DFT results

formula & case & functional & remark & infrared intensity (per cell, field normal to the surface) [km/mol] \\
\hline
amorphous SiO2 with 4.1 OH per nm² & band of the Mo-Cl stretch of Cl bonded to Mo (mixed with the Mo-O stretch of OH bonded to Mo and Si; 2 modes per cell) at the reacting site before the step O-H* + O-MoCl4* → (O)2MoCl3* + HCl (earlier: MoCl5 binds at O-H and loses Cl as HCl), 1.5 nm² cell & rev-vdW-DF2 & not checked against measurements; one small patch, and a learned potential made the glass; less sure, as it couples to atoms that were held & 68 \\